First-principles data

[ωB97X-D3(BJ)] gaseous BBr3(NHMe2)⁻, doublet, in loosely held pieces, anion of: tribromo(dimethylamine)boron: Hirshfeld partial charge on boron = -0.06 e, lowest Br Hirshfeld atomic charge = -0.69 e, most positive Hirshfeld charge on a single Br atom = -0.20 e, integrated spin density on the B atom (Hirshfeld partitioning) = 0.65, minimum Hirshfeld spin population on any Br atom = 0.00, highest bromine atomic spin population (Hirshfeld) = 0.11